First-principles data

With optB86b-vdW on r²SCAN geometries, we obtain for Ru diffusion via vacancies in titanium monosilicide (Pnma) (on Ti's site, paired with a vacancy of Ti, axes b < c < a) (remark: the same calculation in r2SCAN missed its lab check) an activation energy for diffusion with a frozen-in vacancy concentration of 2.73 eV.

Calculations on Ru diffusion via vacancies in AlMo3 (Pm-3n) (on Mo's site, paired with a vacancy of Mo) with optB86b-vdW on r²SCAN geometries (remark: the same calculation in r2SCAN missed its lab check; an upper bound) yield an activation energy for diffusion with a frozen-in vacancy concentration of 2.90 eV.